At the GAM level, Ta6VFe(100) surface (No. 139) (11.2 Å thick layer) shows a DOS within ~0.2 eV of EF of 1.183 states/eV per atom.
At the PBEsol level, the (11-20) surface of Cr2GaC (chromium gallium carbide) (No. 166) (5.7 Å thick layer) shows a DOS within ~0.2 eV of EF of 0.888 states/eV per atom and a spin polarization ratio near the Fermi energy of 43.03 %.
According to PBEsol, BaMgSnAs2 (No. 36) has a DOS within ~0.2 eV of EF of 0.096 states/eV per atom, a VRH shear modulus G of 22.65 GPa, a VRH-averaged elastic modulus E of 56.99 GPa, a Hill-averaged Poisson ratio of 0.258, a longitudinal sound speed in the polycrystalline material of 3.650 km/s and an isotropic aggregate VS of 2.085 km/s.
At the PBEsol level, a (001) thin film of Fe4Co3 (around 10 Å thick, {100} surface in the parent cubic setting, substitutional Cr on the outermost Fe sites) shows a DOS within ~0.2 eV of EF of 1.122 states/eV per atom and a largest atomic spin magnetic moment of 2.796 μB.
According to HSE03, a sheet of NbTi2Mo2S10 (Cm) (1 layer) has a DOS within ~0.2 eV of EF of 0.370 states/eV per atom.
According to HSE06, Ca2Mg3La(110) surface (No. 123) (11.0 Å thick layer) has a DOS within ~0.2 eV of EF of 0.797 states/eV per atom.
At the r2SCAN+D3(BJ) level, Sc2SnN(11-20) surface (No. 166) (8.2 Å thick layer) shows a DOS within ~0.2 eV of EF of 0.482 states/eV per atom.
At the r²SCAN level, SrCa2Al (P4/mmm) shows a DOS within ~0.2 eV of EF of 0.821 states/eV per atom and a mean carrier speed at the Fermi energy of 4.384 10⁵ m/s.
At the PBEsol level, HfV3In2C2(11-20) surface (No. 156) (4.6 Å thick layer) shows a DOS within ~0.2 eV of EF of 0.478 states/eV per atom.
According to vdW-DF2, a sheet of NbWTe4 (Cm) (2 layers) has a DOS within ~0.2 eV of EF of 0.580 states/eV per atom.
According to r²SCAN, BaAl2Si2(101) surface (No. 139) (16.0 Å thick layer) has a DOS within ~0.2 eV of EF of 0.249 states/eV per atom.
At the r²SCAN level, YHg3(0001) surface (No. 194) (9.7 Å thick layer) (remark: doubtful) shows a DOS within ~0.2 eV of EF of 0.747 states/eV per atom.
At the r2SCAN+rVV10 level, Ag4Cu (No. 15) shows a DOS within ~0.2 eV of EF of 0.249 states/eV per atom.
At the PBEsol level, Pd4Cu5(110) surface (No. 139) (5.7 Å thick layer) (remark: doubtful) shows a DOS within ~0.2 eV of EF of 0.627 states/eV per atom.
According to PBEsol, RuIr2Cu2Al4 (No. 119) has a DOS within ~0.2 eV of EF of 0.721 states/eV per atom, a VRH shear modulus G of 24.14 GPa, a VRH-averaged elastic modulus E of 68.74 GPa, an elastic stiffness c11 of 186.7 GPa, an elastic stiffness c12 of 123.2 GPa and an elastic stiffness c13 of 134.6 GPa.
According to r²SCAN, Zr2TaRh(110) surface (No. 123) (9.3 Å thick layer) has a DOS within ~0.2 eV of EF of 0.880 states/eV per atom.
At the r²SCAN level, RhPt3(100) surface (No. 139) (7.8 Å thick layer) shows a DOS within ~0.2 eV of EF of 1.562 states/eV per atom.
At the r²SCAN level, a (001) thin film of Ba3Ag2Sn2 (~8 Å thick, indexed on the ordered crystal's axes, outermost Sn replaced by In) shows a DOS within ~0.2 eV of EF of 1.089 states/eV per atom.
At the HSE06 level, TiNb2Ru3(110) surface (No. 123) (4.3 Å thick layer) shows a DOS within ~0.2 eV of EF of 0.634 states/eV per atom.
According to LDA, NaZrS2(11-20) surface (No. 166) (9.1 Å thick layer) has a DOS within ~0.2 eV of EF of 0.249 states/eV per atom.
At the HSE06 level, MgSc2Au4In(11-20) surface (No. 166) (4.7 Å thick layer) shows a DOS within ~0.2 eV of EF of 0.531 states/eV per atom.
According to PBEsol, FePt2Ni(100) surface (No. 119) (5.6 Å thick layer) has a DOS within ~0.2 eV of EF of 1.238 states/eV per atom and a largest atomic spin magnetic moment of 3.199 μB.
According to BEEF-vdW, TaRuRhGe(100) surface (No. 119) (6.0 Å thick layer) has a DOS within ~0.2 eV of EF of 0.816 states/eV per atom.
According to HSE06, a (10-10) thin film of Hf3RhCo2Al3 (~12 Å thick, indexed on the ordered crystal's axes, outermost Hf replaced by Zr) has a DOS within ~0.2 eV of EF of 0.592 states/eV per atom.
At the WC level, LaPd4Ge2(001) surface (No. 136) (3.9 Å thick layer) (remark: doubtful) shows a DOS within ~0.2 eV of EF of 0.922 states/eV per atom.
At the HISS+SOC level, BaAg2Al(10-10) surface (No. 166) (7.9 Å thick layer) shows a DOS within ~0.2 eV of EF of 0.497 states/eV per atom.
At the HSE06 level, the (11-20) surface of Co4PdNi (P3m1) (6.3 Å film) (remark: doubtful: the run may have ended in a false, metastable or unconverged electronic or spin state) shows a DOS within ~0.2 eV of EF of 0.184 states/eV per atom, a spin polarization ratio near the Fermi energy of 18.65 % and a largest atomic spin magnetic moment of 2.233 μB.
At the r²SCAN level, YNiZn3(100) surface (No. 11) (12.1 Å thick layer) shows a DOS within ~0.2 eV of EF of 0.580 states/eV per atom.
At the r2SCAN+D3(BJ) level, an isolated sheet of NbSnS2Se2 (No. 12) (1L) shows a DOS within ~0.2 eV of EF of 0.425 states/eV per atom.
At the HSE03 level, Rh4Ni3Ge(100) surface (No. 139) (7.6 Å thick layer) shows a DOS within ~0.2 eV of EF of 0.358 states/eV per atom, a spin polarization ratio near the Fermi energy of -23.68 % and a largest atomic spin magnetic moment of 1.361 μB.
At the PBEsol level, Y2Ag2Sn (P4/mbm) shows a DOS within ~0.2 eV of EF of 0.561 states/eV per atom, a VRH shear modulus G of 35.38 GPa, a VRH-averaged elastic modulus E of 92.31 GPa, an elastic stiffness c11 of 119.7 GPa, an elastic stiffness c12 of 63.71 GPa and an elastic stiffness c13 of 59.72 GPa.
At the HSE06 level, Ag8Al(100) surface (No. 139) (17.1 Å thick layer) (remark: doubtful) shows a DOS within ~0.2 eV of EF of 0.228 states/eV per atom.